Simulation summary

r2SCAN predicts that V_O near the orthorhombic Hf0.5Zr0.5O2(100)/amorphous SiO2 interface (d = 1.8 Å from interface 2 into the orthorhombic Hf0.5Zr0.5O2 layer, nearest neighbours 1 Hf, 2 Zr) (remark: one site in one model; the same calculation in HSE06 missed its lab check) has a Fermi energy, from the orthorhombic Hf0.5Zr0.5O2 VBM, at which charge states +1 and 0 are equally stable of 3.29 eV and a Fermi energy, from the orthorhombic Hf0.5Zr0.5O2 VBM, at which charge states 0 and -2 are equally stable of 4.13 eV.